First-principles data

r²SCAN+rVV10 run on amorphous SiO2 with 1.4 free OH per nm², etch step (*O)3SiF + HF(g) → (*O)2SiF2 + *OH (HF breaking the Si-O back bond, with a neighbouring group of the surface as the proton's relay), at the Si that starts bonded to F at 1.58, O at 1.63, O at 1.63 and O at 1.65 Å, whose 1.63 Å bond breaks, 1.45 nm² cell (remark: this method missed its lab check on barriers; one patch of a glass that a learned potential made; one site of one small amorphous model; other bonds change too; the surface is metastable, as it has a lower form) finished: activation energy from the adsorbed state = 1.67 eV, transition-state energy relative to the separated reactants = 1.04 eV, reverse activation barrier = 2.36 eV
rev-vdW-DF2 on r²SCAN+rVV10 geometries run on glassy GeS2, one N2 molecule, bottleneck of one cell, d(center–nearest atom) = 2.45 Å in the unperturbed host, guest–host d_min = 3.10 Å for N···S (remark: not checked against measurements; a learned potential made the glass; the top is approximate, as no saddle converged) finished: overall permeation barrier along the optimal minimum-energy path (MEP) through the glass, referenced to the isolated gas species = 0.53 eV, migration energy E_m (deepest site to the peak of the lowest-barrier path across the glass) = 0.60 eV
r²SCAN run on CuAu-I ordered InGaAs2 in P-4m2, S on As's site next to a vacancy of In, In and Ga in alternate (001) planes (the real alloy is mostly random), charge -2, atom: In with 1 S at 2.58 Å and 3 As at 2.63 to 2.64 Å, 2.6 Å from the defect finished: QTAIM atomic charge of In in the ground state = 0.81 e, defect-induced change in the Bader charge on indium = 0.10 e
ωB97M-V//ωB97X-D3(BJ) run on the product complex of the gas-phase protolysis Hf(CH3O)3I + HI → Hf(CH3O)2I2 + CH3OH, singlet (remark: not checked against measurements) finished: enthalpy minus the summed enthalpies of the isolated reactants, all at 298 K = -82.3 kJ mol⁻¹
r²SCAN run on amorphous 1:1:2 indium-gallium-zinc oxide, In atom (bonded to 5 O; to 6 O without the defect; 2.44 Å from the defect) at an O vacancy (charge 0; the missing O was bonded to 2 In and 2 Zn; nearest metals Zn at 1.6 Å, In at 1.9 Å, In at 2.4 Å, Zn at 2.6 Å and Ga at 3.3 Å) (remark: not checked against measurements; a learned potential made the glass; with the core hole its sign may differ) finished: In 1s BE shift (initial state only) vs. mean In BE of the defect-free film = 0.32 eV, initial-state In 1s core-level shift (CLS) from the same atom's binding energy in the pristine structure = 0.22 eV
r²SCAN run on wurtzite GaN in P63mc, Sn on Ga's site next to interstitial F, charge 0, Cs symmetry finished: average F–Ga bond length over 2 bonds to the defect F = 2.006 Å, total magnetic moment (spin contribution) = 0 Bohr magnetons
r²SCAN ΔSCF run on monoclinic zirconia in P21/c, #14, scandium atom occupying a zirconium lattice site next to an oxygen monovacancy, charge -1, on the O site with 4 Zr at 2.15 to 2.27 Å, atom: Zr with 6 O at 2.07 to 2.23 Å, 2.2 Å from the defect (remark: such values missed their lab check, which had only other elements) finished: Zr 3d core-electron binding energy shift (ΔCEBE) relative to the pristine lattice = -1.20 eV, initial-state contribution to the Zr 3d core-level shift relative to the perfect crystal = -0.64 eV, final-state term of the Zr 3d CLS (referenced to the defect-free bulk) = -0.56 eV
r²SCAN+rVV10 run on cation-codoped polar orthorhombic HfO2 containing Sc (9.38% of cation sites) and P (9.38% of cation sites), σ = 0, Hf26Sc3P3O64 SQS (one configuration), lowest path found for P reversal of 32 f.u., no constraint on the path (remark: not checked against measurements; the saddle is unconfirmed; may be too low) finished: barrier height for polarization switching = 83.5 meV per formula unit
RPBE-D3(0) on r²SCAN+rVV10 geometries run on one F atom on free-standing pristine hexagonal bilayer SiO2 (remark: barely checked against measurements) finished: adsorption energy E_ads at the most favourable site (referenced to the free atom, positive means bound) = 1.09 eV, deepest-site energy referenced to half the gas-phase F2 energy, negative if favorable = -0.11 eV
r²SCAN+rVV10 run on rocksalt-structured Zn0.67Mg0.33O with substitutional Al (8.33% of cation sites) and charge-compensating cation vacancies (4.17% of cation sites), stress-free, Zn26Mg16Al4O48 SQS supercell, one configuration finished: volume/cation = 18.63 Å³
PBEsol run on hydroxylated α-Al2O3(0001) with a bridging OH density of 15.3 nm⁻², band of the O-H stretch of OH bonded to Hf (one mode per cell) at the reacting site after the step O-H* + O-Hf(OH)3* → (O)2Hf(OH)2* + H2O (earlier: HfCl4 binds at O-H and loses Cl as HCl, then H2O replaces the grafted group's Cl with OH, releasing HCl (three times)), A_cell = 1.4 nm² (remark: such values missed their lab check in r2SCAN+rVV10; the product may have lower forms) finished: harmonic vibrational frequency = 3762 cm⁻¹
r²SCAN+rVV10 run on AlOF in the amorphous phase, ligand transfer F* + In(CH3)3 → CH3* + InF(CH3)2, which hands CH3 to a top Al atom (originally bonded to 4 F and 2 O), A = 1.39 nm² per surface cell (remark: one site of one small amorphous model; the starting site has a lower form) finished: product-state length of the new C-Al bond = 1.93 Å
ωB97M-V/SMD//B3LYP-D4 run on transition state 2 of the aqueous-phase Zn(OH)(H2O)2-SH + H3PO4 reaction (Zn–S scission, cluster model of ZnS), 3 further explicit waters, etchant at 1 mol/L, a path on which the metal first binds the new group; at this point: Zn-S breaks finished: WBI(Zn–S_leaving) = 0.05, IAO charge on the central Zn atom = 1.56 e, IAO-derived partial atomic charge on the S being displaced = -0.77 e
DD-r²SCAN run on β-gallium oxide in C2/m, #12, tantalum atom occupying a gallium lattice site, on Ga bonded to 6 O at 2.00 Å on average, magnetization 0 μB per cell at charge +2 and 1 μB per cell at charge +1 (remark: such barriers missed their lab check, and real ones can be far lower) finished: electron capture barrier E_b (classical, CCD, initial charge state q = +2) = 0.00 eV, Marcus electron-capture barrier, q = +2 = 0.00 eV
r²SCAN molecular dynamics run on rearranged form of amorphous Si3N4 with NH2 and NH, one impact of a neutral 5 eV Cl atom, incident along the normal, aimed at a point 0.1 Å from the highest Si atom, on a line that passes 0.60 Å from H 0.7 Å above the top and 0.66 Å from N at the top, slab at 0 K (remark: the total energy wasn't well conserved; one trajectory, not a mean; a learned potential made the glass) finished: final kinetic energy E_k of the atoms left behind after a 309 fs simulation = 2.47 eV, change in potential energy ΔU at the end of the trajectory, t = 309 fs = 0.80 eV, energy dissipated by the damping representing the surrounding solid by the end of the 309 fs run = 1.85 eV
rev-vdW-DF2 run on O out-diffusion at the N-terminated ε-TaN(10-11) surface, oxygen overlayer of 9.5 atoms/nm² (8 per cell), most loosely bound atom migrating from its most stable interstitial site in the top 2.15 Å to its most stable adsorption site, others left adsorbed (remark: not checked against measurements; the layer reconstructs the surface, and other reconstructions may be lower; a whole plane shifted sideways, so it may depend on the slab's size; the highest saddle may be that of a move along the surface; the saddle leads to a state with a displaced host atom; not the effective barrier, as the route passes a lower minimum that would trap the atom) finished: saddle-point energy relative to the initial site, ZPE not included = 2.25 eV
PBEsol on HSE06 geometries run on C in Fd-3m, Ag on C's site, charge -1, spin 1, about C3v symmetry, nucleus: C with 4 C at 1.50 to 1.57 Å, 2.56 Å from the atom with the most spin, mean of 6 alike finished: isotropic HFCC for ¹³C = -4.86 MHz, axial component b of the carbon-13 hyperfine tensor (A∥ = a + 2b) = 0.69 MHz, net spin within the atom's Voronoi cell = 0.013 electrons
r²SCAN run on a-In-Zn-O (cation ratio In:Zn = 1:1), O atom (bonded to 1 In and 3 Zn; 3.68 Å from the defect) at an O vacancy holding one H (charge +1; as H on metal; the missing O was bonded to 1 In and 2 Zn; nearest metals Zn at 1.8 Å, In at 2.1 Å, Zn at 2.4 Å, Zn at 3.4 Å and Zn at 3.5 Å) (remark: not checked against measurements; a learned potential made the glass; the structure isn't a minimum in HSE06; without the cell's charged background, about 0.2 eV higher per unit of positive charge; with the core hole its sign may differ) finished: O 1s BE shift (initial state only) vs. mean O BE of the defect-free film = -0.39 eV, initial-state O 1s core-level shift (CLS) from the same atom's binding energy in the pristine structure = 0.02 eV
transition-state theory on PBEsol with r²SCAN+rVV10's prefactor run on a single Fe adatom at a close-packed step of Ag(100) (remark: the same calculation in r2SCAN+rVV10 missed its lab check on barriers; the adatom is metastable, as it's lower once it enters or rearranges the surface; the prefactor is assumed, and may be tenfold off) finished: per-path rate constant for interlayer exchange down the step at 25 °C = 2.6e+07 s⁻¹, per-path rate constant for interlayer exchange down the step at 100 °C = 2.8e+08 s⁻¹, per-path rate constant for interlayer exchange down the step at 250 °C = 4.3e+09 s⁻¹, per-path rate constant for interlayer exchange down the step at 400 °C = 2e+10 s⁻¹
HSE06 ΔSCF on r²SCAN geometries run on baddeleyite-type hafnium oxide, magnesium atom occupying a hafnium lattice site next to interstitial copper, charge -1, atom: Cu with 5 O at 2.04 to 2.16 Å, 1 Mg at 2.41 Å and 1 Hf at 2.70 Å, part of the defect (remark: such values missed their lab check, which had only other elements) finished: Cu 2p core-level binding energy shift relative to substitutional Cu on the Hf site in charge state -3 = 1.93 eV
r²SCAN molecular dynamics run on silicon carbide in P63mc, #186, carbon recoil atom, 4H, one of the inequivalent sites, 4 bonds to Si, 192-atom cell, T = 0 K, recoil ~3° off [10-10], 59° off the vector to a bonded neighbor, impact parameter b = 0.7 Å for Si lying 3.5 Å ahead, E_PKA = 32.6 eV, single run finished: PKA displacement magnitude Δr(t = 24.41 fs) = 3.41 Å, PKA displacement magnitude Δr(t = 36.66 fs) = 4.34 Å, PKA displacement magnitude Δr(t = 53.38 fs) = 4.45 Å, PKA displacement magnitude Δr(t = 82.24 fs) = 5.49 Å, PKA displacement magnitude Δr(t = 120.58 fs) = 5.97 Å, PKA displacement magnitude Δr(t = 181.03 fs) = 5.72 Å
rev-vdW-DF2 run on surface step Mo(C6H6)2* → Mo(cyclo[CCHCHCHCHCH])(C6H6)* + H* on an Mo(321) surface pre-dosed with 10.8 NH per nm², lateral cell area: 1.67 nm² finished: d_TS(C-H), breaking bond = 1.50 Å, imaginary frequency of the transition state (magnitude, rigid slab) = 881 cm⁻¹, Bader charge on the adsorbate in the transition state (net) = -0.40 e, zero-point vibrational energy correction to the forward reaction barrier = -0.17 eV
DD-PBE0 on HSE06 geometries run on zinc-blende GaP in F-43m, As on Ga's site, charge -1, spin 1/2, about C3v symmetry, nucleus: P with 4 Ga at 2.36 to 2.37 Å, 3.68 Å from the atom with the most spin, mean of 3 alike (remark: a mean over unlike nuclei or directions) finished: net spin within the atom's Voronoi cell = 0.006 electrons
r²SCAN run on a-Ga-Zn-O (cation ratio Ga:Zn = 2:1), Ga atom (with a share of the trapped electrons; neighbours O at 1.86, 1.88 and 1.90 Å; nearest metal Ga at 2.43 Å; 4.04 Å from the defect) at interstitial H (charge -1; as a hydroxyl; nearest metals Ga at 2.5 Å, Ga at 2.5 Å, Ga at 2.6 Å, Ga at 3.0 Å and Ga at 3.1 Å) (remark: not checked against measurements; a learned potential made the glass; metals trap two of the electrons; includes a lasting rearrangement of the glass; without the cell's charged background, about 0.2 eV higher per unit of positive charge; with the core hole its sign may differ) finished: Ga 1s BE shift (initial state only) vs. mean Ga BE of the defect-free film = -0.07 eV, initial-state Ga 1s core-level shift (CLS) from the same atom's binding energy in the pristine structure = 0.10 eV